DFT results

Q: What does r²SCAN on HSE06 geometries give for Ca on Sn's site in rutile SnO2 (P42/mnm) (charge -1, spin 1/2, about Cs symmetry, nucleus: Sn with 6 O at 1.99 to 2.08 Å, 4.77 Å from the atom with the most spin)?
A: The net unpaired spin inside the atomic Voronoi polyhedron is -0.001 electrons.

Task: estimate the HSE06 ΔSCF on r²SCAN geometries result for C<sub>O</sub>-Sr<sub>Hf</sub> in baddeleyite-type HfO<sub>2</sub> (charge -2, on the O site with 3 Hf at 2.04 to 2.14 Å, atom: C with 1 O at 1.61 Å, 3 Hf at 2.08 to 2.39 Å and 1 Sr at 2.63 Å, part of the defect) (remark: such values missed their lab check).
Answer: C 1s core-level binding energy shift relative to interstitial C in charge state +4 -10.19 eV

Task: estimate the rev-vdW-DF2 result for a single Ti adatom on bare TiN(111), ending in Ti (remark: the same calculation in r2SCAN+rVV10 missed its lab check on barriers; the search for paths was incomplete).
Answer: hopping barrier along the easiest diffusion direction 0.098 eV

Q: What does rev-vdW-DF2 give for RuO<sub>4</sub>(ads) on NH-precovered Ru(10-15) with a NH areal density of 8.9 × 10^14 cm⁻² (1.35 nm² cell) (remark: the layer rearranges into a higher form than its reference, and a lower one may exist)?
A: The net atoms-in-molecules (AIM) charge of the adsorbate is -2.19 e, the adsorbate-induced work function change is 0.52 eV and the highest harmonic vibrational frequency of the adsorbate is 576 cm-1.